Simulation summary

compound; symmetry; method; remark; result
(110)-oriented LaCu₃O₄ surface; Pm3̄n, #223; RPBE; on (110), next to Cu and La; final-state energy EFS for O₂ dissociation (adjacent fragments, RPBE) 0.17 eV
RbTi₃Te₅; P6/mmm, #191; r2SCAN+rVV10; -; "density 5.50 g cm⁻³; signed distance to the hull of all other phases (positive above) 55 meV per atom; E_coh 4.04 eV per atom; electronic DOS g(EF) 0.30 per eV per atom"
BaSn₃S₄; Pm, #6; r2SCAN+rVV10; -; "density 4.89 g cm⁻³; signed distance to the hull of all other phases (positive above) 43 meV per atom; E_coh 4.08 eV per atom"
Ca₇Ni₁₂VO₃₂; P1, #1; r2SCAN+U; the magnetic order is undecided; "largest site-resolved magnetic moment 0.94 Bohr magnetons; μ0M 0.06 T; energy gain of the FM state over the most stable alternative spin configuration 0.0 meV per magnetic atom"